the yttrium palladium germanide Y2PdGe (space group No. 38) was studied in r2SCAN, where its mean interband ε″ (800–2500 nm) equals 27. Within r2SCAN, Zr2CuAl4 (space group Cmcm) is found to have a mean interband ε″ (800–2500 nm) of 35. MgPd2CuH (space group P4/mmm) was studied in r2SCAN, where its mean interband ε″ (800–2500 nm) equals 33. Within r2SCAN, Y2NiRuZn (space group Imm2) is found to have a mean interband ε″ (800–2500 nm) of 39. Within r2SCAN, the Hf-Au-Zn compound Hf4AuZn (space group No. 123) is found to have a mean interband ε″ (800–2500 nm) of 30. Within r2SCAN, B2GeHf2Ru5 (space group No. 127) is found to have a mean interband ε″ (800–2500 nm) of 20. the titanium tantalum germanide Ti5Ta5Ge6 (space group No. 38) was studied in r2SCAN, where its mean interband ε″ (800–2500 nm) equals 34. BaZrIr (space group P4/nmm) was studied in r2SCAN, where its mean interband ε″ (800–2500 nm) equals 20.